Computed values

Calculations on a Si atom (bonded to H and 3 N, and to N of the surface) of intact adsorbed SiH(NMe2)3 on clean β-Si3N4(0001) surface (0.67 nm⁻² coverage) with r2SCAN ΔSCF on r2SCAN+rVV10 geometries (remark: its lab check passed, but had no case like this; the surface is metastable, as it has a lower form; at best metastable, as a reacted form is lower) yield a Si 2p3/2 BE (vs. E_vac of the adsorbate-free surface, one-point calibration to experiment) of 108.08 eV, a ΔE_B(Si 2p3/2) relative to the substrate line of 1.27 eV, a Si 2p3/2 core-level shift excluding final-state screening, relative to the same line of the substrate of 1.26 eV and a final-state contribution to the Si 2p3/2 core-level shift relative to the substrate peak of 0.01 eV.

With r2SCAN ΔSCF on r2SCAN+rVV10 geometries, we obtain for a Si atom (in ClH2Si; bonded to 2 H and Cl, and to 4 Cu of the surface) of the adsorbed product of the step SiH2Cl2 → SiH2Cl* + Cl* on bare Cu(100) slab (0.99 nm⁻² coverage) (remark: its lab check passed, but had no case like this; the product may have lower forms) a Si 2p3/2 core-level binding energy relative to E_F (calibrated against one experimental peak) of 100.52 eV.

Calculations on a Si atom (in Cl5Si2; bonded to 2 Cl and Si, and to O of the surface) of the adsorbed product of the step O-H* + Si2Cl6 → O-Si(SiCl3)Cl2* + HCl (SiCl3 = trichlorosilyl) on hydroxylated rutile SnO2(110) with terminal OH groups at 4.7 per nm² and bridging OH groups at 4.7 per nm² (0.78 nm⁻² coverage) with HSE06 ΔSCF on r2SCAN+rVV10 geometries (remark: its lab check passed, but had no case like this; the product may have lower forms) yield a Si 2p3/2 BE (vs. E_vac of the adsorbate-free surface, one-point calibration to experiment) of 107.56 eV.

With r2SCAN ΔSCF on r2SCAN+rVV10 geometries, we obtain for a surface Si atom (bonded to O and 2 Si, and to Cl of the adsorbate; 1.5 Å below the adsorbate-free surface's top heavy atom) beside reacted SnCl4 (split into Cl3Sn (on Si) and Cl (on Si)) on Si(100)-(2×1) with every dimer capped by one OH and one H, the OH groups aligned on one side of the row (0.85 nm⁻² coverage) (remark: its lab check passed, but had no case like this; the surface is metastable, as it has a lower form; other products may be lower) a Si 2p3/2 BE (vs. E_vac of the adsorbate-free surface, one-point calibration to experiment) of 105.36 eV, a ΔE_B(Si 2p3/2) relative to the substrate line of 1.79 eV, a Si 2p3/2 core-level shift excluding final-state screening, relative to the same line of the substrate of 1.17 eV and a final-state contribution to the Si 2p3/2 core-level shift relative to the substrate peak of 0.62 eV.

With HSE06 ΔSCF on r2SCAN+rVV10 geometries, we obtain for a Si atom (in Cl5Si2; bonded to 3 Cl and Si, and to O of the surface) of the adsorbed product of the step O-H* + Si2Cl6 → O-Si(SiCl3)Cl2* + HCl (SiCl3 = trichlorosilyl) on (0001) face of hexagonal-phase La2O3 after hydroxylation, with OH at an areal density of 10.0 nm⁻² (0.83 nm⁻² coverage) (remark: its lab check passed, but had no case like this; one of several forms of this termination; the surface is metastable, as it has a lower form; the product may have lower forms; a little less sure, as it converged slowly) a Si 2p3/2 BE (vs. E_vac of the adsorbate-free surface, one-point calibration to experiment) of 106.23 eV.

Calculations on a surface Si atom (bonded to 3 O, and to O of the adsorbate; 0.1 Å below the adsorbate-free surface's top heavy atom) beside reacted O2 (turned into HO2 (with H from the slab, on Si)) on SiO2(101) (α-cristobalite) with 4.9 Si-H per nm² (0.61 nm⁻² coverage) with PBEsol ΔSCF on r2SCAN+rVV10 geometries (remark: its lab check passed, but had no case like this; other products may be lower) yield a Si 2p3/2 BE (vs. E_vac of the adsorbate-free surface, one-point calibration to experiment) of 108.13 eV and a ΔE_B(Si 2p3/2) relative to the substrate line of 0.00 eV.

With r2SCAN ΔSCF on r2SCAN+rVV10 geometries, we obtain for a Si atom (in C3H9Si; bonded to 3 C, and to O of the surface) of reacted SiMe3(NHSiMe3) (split into C3H10NSi (on Hf) and C3H9Si (on O)) on clean (001) face of HfO2 in the monoclinic phase (0.95 nm⁻² coverage) (remark: its lab check passed, but had no case like this; the surface is metastable, as it has a lower form; other products may be lower) a Si 2p3/2 BE (vs. E_vac of the adsorbate-free surface, one-point calibration to experiment) of 106.41 eV.

Calculations on a Si atom (in H4Si2; bonded to 2 H and Si, and to O of the surface; one of 2 alike) of reacted Si2H6 (split into H4Si2 (on O and Zn) and 2 × H (on Zn)) on bare w-ZnO(10-10) (0.75 nm⁻² coverage) with r2SCAN ΔSCF on r2SCAN+rVV10 geometries (remark: its lab check passed, but had no case like this; other products may be lower) yield a Si 2p3/2 BE (vs. E_vac of the adsorbate-free surface, one-point calibration to experiment) of 106.42 eV.

Calculations on a Si atom (bonded to 2 H and 2 Cl, and to N of the surface) of intact adsorbed SiH2Cl2 on bare, distorted (100) surface of cubic TaN (0.65 nm⁻² coverage) with r2SCAN ΔSCF on r2SCAN+rVV10 geometries (remark: its lab check passed, but had no case like this; the thin slab distorts; the surface is metastable, as it has a lower form; the slab is probably too thin, so it may be 0.4 eV off; at best metastable, as a reacted form is lower) yield a Si 2p3/2 core-level binding energy relative to E_F (calibrated against one experimental peak) of 102.18 eV.

With r2SCAN ΔSCF on r2SCAN+rVV10 geometries, we obtain for a surface Si atom (bonded to 4 Ti and 2 Si, and to Si of the adsorbate; level with the adsorbate-free surface's top heavy atom; one of 2 alike) beside intact adsorbed SiCl2 on clean C54-TiSi2(001) (0.64 nm⁻² coverage) (remark: its lab check passed, but had no case like this; the thin slab distorts; the surface is metastable, as it has a lower form; at best metastable, as a reacted form is lower) a Si 2p3/2 core-level binding energy relative to E_F (calibrated against one experimental peak) of 99.15 eV, a ΔE_B(Si 2p3/2) relative to the substrate line of 0.18 eV, a Si 2p3/2 core-level shift excluding final-state screening, relative to the same line of the substrate of 0.18 eV and a final-state contribution to the Si 2p3/2 core-level shift relative to the substrate peak of 0.00 eV.

Calculations on a surface Si atom (bonded to 4 Co and 2 Si, and to Ru of the adsorbate; 1.5 Å below the adsorbate-free surface's top heavy atom) beside reacted RuO4 (split into O3Ru (on Co and Si) and O (on Co and Si)) on bare CoSi2(111), ending in a Si-Co-Si trilayer (coverage 0.91 per nm²) with PBEsol ΔSCF on r2SCAN+rVV10 geometries (remark: its lab check passed, but had no case like this; other products may be lower) yield a Si 2p3/2 core-level binding energy relative to E_F (calibrated against one experimental peak) of 99.75 eV and a ΔE_B(Si 2p3/2) relative to the substrate line of 0.17 eV.

With HSE06 ΔSCF on r2SCAN+rVV10 geometries, we obtain for a Si atom (in H8NSi3; bonded to 3 H and N; Si-N 1.84 Å) of reacted trisilylamine (split into H8NSi3 (on Ga and O) and H (on Ga)) on clean β-Ga2O3(010) surface (0.73 nm⁻² coverage) (remark: its lab check passed, but had no case like this; the surface is metastable, as it has a lower form; other products may be lower) a Si 2p3/2 BE (vs. E_vac of the adsorbate-free surface, one-point calibration to experiment) of 107.65 eV.

Calculations on a Si atom (in SiH3; bonded to 3 H, and to As of the surface) of the adsorbed product of the step SiH3(NiPr2) → SiH3* + NiPr2* on bare InAs(110) (coverage 0.64 per nm²) with HSE06 ΔSCF on r2SCAN+rVV10 geometries (remark: its lab check passed, but had no case like this; the product may have lower forms) yield a Si 2p3/2 BE (vs. E_vac of the adsorbate-free surface, one-point calibration to experiment) of 105.25 eV.

Calculations on a Si atom (bonded to H and N, and to 3 Ru of the surface) of intact adsorbed SiH3(NEt2) on Ru(0001)-(1×1)-H with H in all fcc hollows (0.99 nm⁻² coverage) with PBEsol ΔSCF on r2SCAN+rVV10 geometries (remark: its lab check passed, but had no case like this) yield a Si 2p3/2 core-level binding energy relative to E_F (calibrated against one experimental peak) of 100.39 eV.

With RPBE ΔSCF on r2SCAN+rVV10 geometries, we obtain for a Si atom (bonded to 2 C and 2 Cl) of intact adsorbed SiMe2Cl2 on clean (010) face of orthorhombic NiSi (Pnma, shortest axis b) (0.89 nm⁻² coverage) (remark: its lab check passed, but had no case like this; the thin slab distorts; the surface is metastable, as it has a lower form; at best metastable, as a reacted form is lower) a Si 2p3/2 core-level binding energy relative to E_F (calibrated against one experimental peak) of 102.45 eV and a ΔE_B(Si 2p3/2) relative to the substrate line of 2.78 eV.

Calculations on a Si atom (in Cl5Si2; bonded to 2 Cl and Si, and to O of the surface) of the adsorbed product of the step O-H* + Si2Cl6 → O-Si(SiCl3)Cl2* + HCl (SiCl3 = trichlorosilyl) on TiN(111), with a full layer of O in the places of the next N, and H on one O in three (coverage 1.08 per nm²) with r2SCAN ΔSCF on r2SCAN+rVV10 geometries (remark: its lab check passed, but had no case like this; an idealized termination; the product may have lower forms) yield a Si 2p3/2 core-level binding energy relative to E_F (calibrated against one experimental peak) of 103.02 eV.

With r2SCAN ΔSCF on r2SCAN+rVV10 geometries, we obtain for a Si atom (bonded to 2 Cl, and to 4 W of the surface) of intact adsorbed SiH2Cl2 on bare W(110) slab (0.88 nm⁻² coverage) (remark: its lab check passed, but had no case like this; at best metastable, as a reacted form is lower) a Si 2p3/2 core-level binding energy relative to E_F (calibrated against one experimental peak) of 101.10 eV.

With HSE06 ΔSCF on r2SCAN+rVV10 geometries, we obtain for a Si atom (in C3H9Si; bonded to 3 C, and to O of the surface) of reacted SiMe3Cl (split into C3H9Si (on O) and Cl (on Al)) on hydroxylated α-Al2O3(1-102), with 4.1 terminal OH and 4.1 bridging OH per nm² (coverage 0.82 per nm²) (remark: its lab check passed, but had no case like this; other products may be lower) a Si 2p3/2 BE (vs. E_vac of the adsorbate-free surface, one-point calibration to experiment) of 106.35 eV.

Calculations on a Si atom (bonded to 2 H and 2 I, and to 2 O of the surface) of intact adsorbed SiH2I2 on hydroxylated (-111) surface of monoclinic ZrO2 with 4.5 bridging OH groups per nm² (0.75 nm⁻² coverage) with r2SCAN ΔSCF on r2SCAN+rVV10 geometries (remark: its lab check passed, but had no case like this; at best metastable, as a reacted form is lower; a bond of the surface opens) yield a Si 2p3/2 BE (vs. E_vac of the adsorbate-free surface, one-point calibration to experiment) of 105.97 eV.

With HSE06 ΔSCF on r2SCAN+rVV10 geometries, we obtain for a surface Si atom (bonded to 3 C, and to O of the adsorbate; level with the adsorbate-free surface's top heavy atom; one of 2 alike) beside reacted acetic acid (split into C2H3O2 (on C and Si) and H (on C)) on 4H-SiC slab with a bare (11-20) face (0.93 nm⁻² coverage) (remark: other products may be lower) a Si 2p3/2 BE (vs. E_vac of the adsorbate-free surface, one-point calibration to experiment) of 105.58 eV and a ΔE_B(Si 2p3/2) relative to the substrate line of 0.01 eV.

With PBEsol ΔSCF on r2SCAN+rVV10 geometries, we obtain for a surface Si atom (bonded to Cl, Si and Ge, and to 2 O of the adsorbate; 1.3 Å below the adsorbate-free surface's top heavy atom) beside reacted H2O2 (split into 2 × OH (on Si)) on dimerized (100) surface of Si0.5Ge0.5 with (2×1) periodicity and one chlorine atom adsorbed on each dimer atom (0.82 nm⁻² coverage) (remark: one random arrangement of the alloy; other products may be lower) a Si 2p3/2 BE (vs. E_vac of the adsorbate-free surface, one-point calibration to experiment) of 106.90 eV and a ΔE_B(Si 2p3/2) relative to the substrate line of 1.54 eV.

Calculations on a Si atom (bonded to N and 3 C) of intact adsorbed SiMe3(NMe2) on bare Ta(110) slab (0.81 nm⁻² coverage) with RPBE ΔSCF on r2SCAN+rVV10 geometries (remark: its lab check passed, but had no case like this) yield a Si 2p3/2 core-level binding energy relative to E_F (calibrated against one experimental peak) of 101.32 eV.

With RPBE ΔSCF on r2SCAN+rVV10 geometries, we obtain for a Si atom (in C8H20N2Si; bonded to H and 2 N, and to 2 Mo of the surface) of reacted SiH2(NEt2)2 (split into C8H21N2Si (on Mo) and H (on Mo)) on bare Mo(110) slab (0.65 nm⁻² coverage) (remark: its lab check passed, but had no case like this; other products may be lower) a Si 2p3/2 core-level binding energy relative to E_F (calibrated against one experimental peak) of 100.58 eV.

With HSE06 ΔSCF on r2SCAN+rVV10 geometries, we obtain for a Si atom (in Cl5Si2; bonded to 3 Cl and Si) of the adsorbed product of the step O-H* + Si2Cl6 → O-Si(SiCl3)Cl2* + HCl (SiCl3 = trichlorosilyl) on surface-hydroxylated anatase TiO2(001) (4.7 OH_t/nm²) (0.78 nm⁻² coverage) (remark: its lab check passed, but had no case like this; the real surface's full reconstruction is left out; the product may have lower forms) a Si 2p3/2 BE (vs. E_vac of the adsorbate-free surface, one-point calibration to experiment) of 108.22 eV.

With PBEsol ΔSCF on r2SCAN+rVV10 geometries, we obtain for a Si atom (in SiH3; bonded to 3 H, and to S of the surface) of the adsorbed product of the step S-H* + SiH3(NiPr2) → S-SiH3* + HNiPr2 on zinc-blende ZnS(110) surface with one H2S for every top-layer Zn, a third of them dissociated into SH and H (0.82 nm⁻² coverage) (remark: its lab check passed, but had no case like this; the surface is metastable, as it has a lower form; the product may have lower forms) a Si 2p3/2 BE (vs. E_vac of the adsorbate-free surface, one-point calibration to experiment) of 105.41 eV.

Calculations on a Si atom (bonded to 2 C and 2 Cl) of intact adsorbed SiMe2Cl2 on bare Ir(111) (coverage 0.98 per nm²) with RPBE ΔSCF on r2SCAN+rVV10 geometries (remark: its lab check passed, but had no case like this; at best metastable, as a reacted form is lower) yield a Si 2p3/2 core-level binding energy relative to E_F (calibrated against one experimental peak) of 101.62 eV.